Calculated properties

1. fluorite-type CoSi2 (space group Fm-3m): GGA-PBEsol density of states within about 0.2 eV of the Fermi energy 0.339 states/eV per atom, average band velocity magnitude at E_F 7.527 10⁵ m/s
2. Ru3Ta (space group Pm-3m, No. 221): r²SCAN density of states within about 0.2 eV of the Fermi energy 1.028 states/eV per atom, average band velocity magnitude at E_F 5.195 10⁵ m/s
3. L12 Ir3Zr, (111) facet, 4.6-Å-thick slab: GGA-PBE density of states within about 0.2 eV of the Fermi energy 0.750 states/eV per atom
4. C2SiW (space group R3m, No. 160), (11-20) facet, 7.8-Å-thick slab: r²SCAN density of states within about 0.2 eV of the Fermi energy 0.392 states/eV per atom
5. HfZrN (space group Pmn21): GGA-PBEsol density of states within about 0.2 eV of the Fermi energy 0.455 states/eV per atom, G_Hill 95.31 GPa, modulus of elasticity (Hill average) 245.4 GPa, Poisson's ratio (Voigt–Reuss–Hill average) 0.287, longitudinal sound speed in the polycrystalline material 5.593 km/s, transverse elastic wave velocity in the polycrystal 3.056 km/s
6. CoFeP (space group Pnma, No. 62), (001) facet, 6.5-Å-thick slab: GGA-PBEsol density of states within about 0.2 eV of the Fermi energy 0.832 states/eV per atom, near-E_F spin polarization -42.70 %, maximum local spin moment 2.025 μB
7. Ge3Sn4 (space group C2/m, No. 12), (001) facet, 6.1-Å-thick slab: GGA-PBE density of states within about 0.2 eV of the Fermi energy 0.400 states/eV per atom
8. Ba2ScCAs (space group P-6m2): AM05 (remark: doubtful) density of states within about 0.2 eV of the Fermi energy 0.395 states/eV per atom
9. PtSi2Ti (space group Pmn21, No. 31), (100) facet, 5.4-Å-thick slab: GGA-PBEsol density of states within about 0.2 eV of the Fermi energy 0.966 states/eV per atom
10. AuInSn2 (space group P4/mmm, No. 123), (110) facet, 7.3-Å-thick slab: GGA-PBEsol (remark: doubtful) density of states within about 0.2 eV of the Fermi energy 0.515 states/eV per atom
11. δ-Al3Ni2 (space group P-3m1, No. 164), (0001) facet, 4.9-Å-thick slab: WC (remark: doubtful) density of states within about 0.2 eV of the Fermi energy 0.400 states/eV per atom
12. HfSe4V (space group P2/m, No. 10): PBE+D3(BJ) density of states within about 0.2 eV of the Fermi energy 0.456 states/eV per atom, near-E_F spin polarization 71.58 %, maximum local spin moment 1.200 μB
13. molybdenum, (001) surface slab, film thickness ~8 Å: DFT-LDA density of states within about 0.2 eV of the Fermi energy 1.410 states/eV per atom
14. cobaltous oxide, (001) surface slab, ≈12 Å thick, Co → Mg substitution at the outermost Co sites: DFT-LDA density of states within about 0.2 eV of the Fermi energy 1.224 states/eV per atom, near-E_F spin polarization -68.22 %, maximum local spin moment 2.492 μB
15. AsIn2N (space group R3m, No. 160): DFT-LDA density of states within about 0.2 eV of the Fermi energy 0.191 states/eV per atom, average band velocity magnitude at E_F 3.770 10⁵ m/s
16. MgPb (space group Pmma, No. 51), (100) facet, 8.0-Å-thick slab: r²SCAN (remark: doubtful) density of states within about 0.2 eV of the Fermi energy 0.599 states/eV per atom